{"compound": "fcc Ir Σ3(112)[1-10] symmetric tilt GB with Mg solute", "system": "substituting for Ir, 1.38 solute atoms per nm²", "method": "PBEsol + Landauer transport", "remark": "the same calculation in r2SCAN missed its lab check on pure metals' clean boundaries; may not be converged", "specific resistance added to the clean boundary's [fΩ m²]": 0.11, "specific resistance [fΩ m²]": 0.673, "mean electron reflection probability [%]": 57.5, "Landauer conductance per area [×10¹⁵ S/m²]": 0.8547}